* spinel CdIn2O4 (No. 227): r²SCAN (remark: without LO-TO splitting) top zone-centre optical mode 602 cm-1
* indium chloride (InCl) (No. 63), -0.75% biaxial strain parallel to (001): GGA-PBEsol (remark: without LO-TO splitting) top zone-centre optical mode 133 cm-1
* Tl2SbBi (No. 122): DFT-LDA (remark: without LO-TO splitting) top zone-centre optical mode 148 cm-1
* Ag2CdSiS2Se2 (No. 42): HSE (remark: without LO-TO splitting) top zone-centre optical mode 478 cm-1